{"compound": "clean W(100)", "system": "one impact of a neutral 8 eV He atom, projectile launched perpendicular to the surface, aimed to miss top-layer tungsten by 1.08 Å and tungsten 1.5 Å deep by 1.44 Å, 0 K substrate, depths taken from the highest host atom, negative above it", "method": "r2SCAN molecular dynamics", "remark": "one trajectory, not a mean", "instantaneous depth of the bombarding particle 0.7 fs into the trajectory [Å]": -3.32, "instantaneous depth of the bombarding particle 4 fs into the trajectory [Å]": -2.67, "instantaneous depth of the bombarding particle 7.3 fs into the trajectory [Å]": -2.02, "instantaneous depth of the bombarding particle 10.7 fs into the trajectory [Å]": -1.37, "instantaneous depth of the bombarding particle 14.7 fs into the trajectory [Å]": -0.76, "instantaneous depth of the bombarding particle 19.2 fs into the trajectory [Å]": -0.44}